First-principles data

Compound & Space group & Case & Method & Remark & Result \\
\hline
tetragonal Th2Ag & I4/mcm & (101) face, 9.1 Å thick & r²SCAN & - & density of states within about 0.2 eV of the Fermi level 1.252 states/eV per atom \\
orthorhombic IrIn2 & Fddd & (010) face, 5.0 Å thick & GGA-PBE & - & density of states within about 0.2 eV of the Fermi level 0.536 states/eV per atom \\
hexagonal TaSi & P63/mmc & (0001) face, 19.7 Å thick & GGA-PBE & doubtful & density of states within about 0.2 eV of the Fermi level 0.564 states/eV per atom \\
TiNbO4 & Cmmm & - & r²SCAN & - & density of states within about 0.2 eV of the Fermi level 0.585 states/eV per atom \\
monoclinic NbSnS2Se2 & Cm & 2D form, 1-layer slab & PBE+D3(BJ) & - & density of states within about 0.2 eV of the Fermi level 0.437 states/eV per atom \\
tetragonal YPtGa3 & I-4m2 & - & r²SCAN & - & density of states within about 0.2 eV of the Fermi level 0.394 states/eV per atom \\
rock-salt NbC & Fm-3m & - & GGA-PBE & - & density of states within about 0.2 eV of the Fermi level 0.362 states/eV per atom; mean Fermi velocity 8.097 10⁵ m/s \\
Y3Al2 & P42/mnm & (100) surface, 4.1 Å film & r²SCAN & - & density of states within about 0.2 eV of the Fermi level 1.143 states/eV per atom \\
TaNbN2 & P-6m2 & - & GGA-PBE & - & density of states within about 0.2 eV of the Fermi level 0.194 states/eV per atom; mean Fermi velocity 4.283 10⁵ m/s; shear modulus (Hill average) 211.8 GPa; Young's modulus (Hill average) 523.2 GPa; elastic constant C11 620.1 GPa; elastic constant C12 208.2 GPa \\
cubic Li2PtSb & F-43m & (110) face, 4.5 Å thick & GGA-PBE & - & density of states within about 0.2 eV of the Fermi level 0.414 states/eV per atom \\
tetragonal AlWMo & I4mm & (100) face, 8.1 Å thick & optB88-vdW & - & density of states within about 0.2 eV of the Fermi level 0.799 states/eV per atom \\
Al2Cu & - & (110)-oriented film, t ≈ 12 Å, outermost Al atoms replaced with Pt & revPBE & - & density of states within about 0.2 eV of the Fermi level 0.319 states/eV per atom \\
orthorhombic RuAl2N3 & Pmmn & (010) face, 8.3 Å thick & LDA & - & density of states within about 0.2 eV of the Fermi level 0.500 states/eV per atom \\
trigonal InAl2P3 & P3m1 & - & GGA-PBEsol & - & density of states within about 0.2 eV of the Fermi level 0.371 states/eV per atom \\
Nb & Im-3m & (001) surface, 19.6 Å film & GGA-PBEsol & - & density of states within about 0.2 eV of the Fermi level 1.294 states/eV per atom \\
monoclinic HfTaSe4 & P2/m & - & optB86b-vdW & - & density of states within about 0.2 eV of the Fermi level 0.350 states/eV per atom \\
monoclinic MoP2 & C2/m & (100) face, 3.7 Å thick & GGA-PBE & - & density of states within about 0.2 eV of the Fermi level 0.641 states/eV per atom \\
antifluorite Ir2P & - & (111) face, 16.1 Å thick & LDA & doubtful & density of states within about 0.2 eV of the Fermi level 0.357 states/eV per atom \\
PdInSn & P3m1 & (11-20) surface, 3.4 Å film & revPBE & doubtful & density of states within about 0.2 eV of the Fermi level 0.631 states/eV per atom \\
VSn2S6 & C2/m & sheet, 1 layer & PBE+D3(BJ) & - & density of states within about 0.2 eV of the Fermi level 0.362 states/eV per atom; spin polarisation near the Fermi level 97.26 %; largest spin moment on one atom 0.984 μB \\
tetragonal Zr2N & P42/mnm & (100) face, 10.7 Å thick & GGA-PBEsol & - & density of states within about 0.2 eV of the Fermi level 0.906 states/eV per atom \\
α-Zr & P63/mmc & (0001) face, 12.8 Å thick & PBEsol+SOC & - & density of states within about 0.2 eV of the Fermi level 1.257 states/eV per atom \\
Ta3Nb2C5 & Immm & (010) surface, 8.9 Å film & GGA-PBE & - & density of states within about 0.2 eV of the Fermi level 0.310 states/eV per atom \\
TaMo3N4 & - & (10-10) film, about 7 Å thick, with C for the outermost N & GGA-PBEsol & - & density of states within about 0.2 eV of the Fermi level 0.518 states/eV per atom \\
tetragonal VCo3 & I4/mmm & (100) face, 5.2 Å thick & LDA & doubtful & density of states within about 0.2 eV of the Fermi level 1.654 states/eV per atom; spin polarisation near the Fermi level -34.89 %; largest spin moment on one atom 1.308 μB \\
L11 NiCu & R-3m & (11-20) face, 7.5 Å thick & GGA-PBEsol & - & density of states within about 0.2 eV of the Fermi level 1.077 states/eV per atom; spin polarisation near the Fermi level -54.51 %; largest spin moment on one atom 0.540 μB \\
cubic Fe3Al & Fm-3m & (110) face, 4.0 Å thick & r²SCAN & - & density of states within about 0.2 eV of the Fermi level 0.786 states/eV per atom; spin polarisation near the Fermi level -40.32 %; largest spin moment on one atom 2.704 μB \\
AuCd & - & (11-20)-oriented film, t ≈ 8 Å, outermost Cd atoms replaced with In & PBE+D4 & doubtful & density of states within about 0.2 eV of the Fermi level 0.306 states/eV per atom \\
beta-AgMgSb & - & - & GGA-PBE & - & density of states within about 0.2 eV of the Fermi level 0.334 states/eV per atom \\
AlCu & P4/mmm & (101) surface, 10.7 Å film & r²SCAN & - & density of states within about 0.2 eV of the Fermi level 0.215 states/eV per atom \\
monoclinic W3Mo2 & C2/m & (100) face, 13.0 Å thick & GGA-PBE & - & density of states within about 0.2 eV of the Fermi level 0.746 states/eV per atom \\
Cu & Fm-3m & (111) surface, 4.1 Å film & GGA-PBE & - & density of states within about 0.2 eV of the Fermi level 0.349 states/eV per atom \\